wurtz-stannite CdLi2GeS4, neutral Cd vacancy defect (Vac(Cd)), supercell of 32 atoms; r2SCAN+D3(BJ)-ATM; total spin moment ms of the cell: 2 μB; max. atomic spin moment ms: 0.476 μB
SnPd2Y, film, in (110) orientation,, thickness: approx. 7 Å; HSE06; work function Φ: 3.6 eV
HgCu2SiS2Se2 (Fmm2, orthorhombic), In substituting for Si (In(Si)), substitution level 1/4; r2SCAN; a: 7.934 Å; lattice parameter b: 7.971 Å; c-axis length: 10.81 Å; average of the 4 shortest interatomic distances from the doping site: 2.514 Å; relative change in mean atomic volume: 2.536 %
Ba5Al5P (P-6m2), neutral P-on-Al antisite (6-fold site), 44-atom cell; r2SCAN; mean outward displacement of first-shell atoms from the defect site: 0.004 Å; maximum displacement of a host atom from its unrelaxed position: 0.383 Å
NiPdCoSi6 (P3m1, trigonal), neutral Pd on the Co site (Pd(Co)), 36-atom simulation cell, with respect to the elemental phases; r2SCAN; E_form: 1.3 eV
V2Mo2Ge3Si5 (Amm2), Hf substituting for V (next to 3 Ge and 7 Si), 1 in 6; MS-B86bl; electronic DOS in a window of about ±0.4 eV centered on the Fermi energy: 0.334 states/eV per atom
fergusonite LuNbO4 (C2/c), Mn substituting for Nb, 1 in 4; r2SCAN; calculated largest gap near EF: 1.744 eV; calculated energy gap between occupied and unoccupied states: 1.744 eV
Cd5MgTe6 (Cm, monoclinic), (010)-oriented surface, 6.9-Å-thick slab; r2SCAN+D3(BJ)-ATM; valence band maximum below the vacuum level: 5.6 eV